Calculated properties

crystal  symmetry  system  functional  result
NaBeP  P-6m2  -  HSE06  computed band-gap energy 1.2 eV
Li5Cu(PO4)2  #6  -  r2SCAN+U  ρ 3.03 g/cc; energy above the lowest-energy combination of other phases 10 meV atom⁻¹
Zr3TiSn4O12  #160  -  HSE06  computed band-gap energy 3.5 eV
HfNbC2  #166  -  r²SCAN  volume 12 A^3/atom
GaSiO2N  #12  -  r²SCAN  magnetic moment per atom 0.0 μ_B/atom
LiCa2C6S2  #160  -  PBEsol  magnetic moment per atom 0.0 μ_B/atom
LiHoS2  P-421m  -  r2SCAN+rVV10  volume 21 A^3/atom
InGa5N6  #8  temperature: 300  Boltzmann equation in PET-MAD, on a structure that the potential relaxed and DFT didn't  off-diagonal fraction κ_OD/κ_L at 300 K (phonon Boltzmann transport, MLFF) 0.14 %; relative contribution of four-phonon processes to the scattering of heat-carrying modes at 300 K, from the Boltzmann transport equation with a machine-learned potential 5.3 %; phonon MFP at 50% of cumulative κ_L at 300 K from the Boltzmann transport equation with an MLIP 247.2 nm; lattice thermal conductivity along the a axis at 300 K from the Boltzmann transport equation with a machine learning interatomic potential 63.95 W/m·K; lattice thermal conductivity κ_b at 300 K from BTE calculations with an ML potential 102.12 W/m·K; κ_L,c(300 K) from MLIP + phonon BTE 93.06 W/m·K
ScV3O9  #15  -  DD-r2SCANH  lowest direct band-to-band transition energy minus band gap in DD-r2SCANH 0.03 eV
AlSi2C2N  P63mc  -  r²SCAN  volume 10 A^3/atom
NH4LiSeO4  #33  -  r²SCAN  electron DOS mass 0.64 m0; hole DOS mass 8.54 m0; minimum CB to CB+1 separation ΔE_min around the CBM 0.77 eV; minimum directional electron effective mass 0.65 m0; heaviest principal electron mass 0.66 m0; energy separation between the CBM and the opposite-spin conduction band edge 0.00 eV
SrAlO3  Pm-3m  -  r²SCAN  E_f -2.9 eV/atom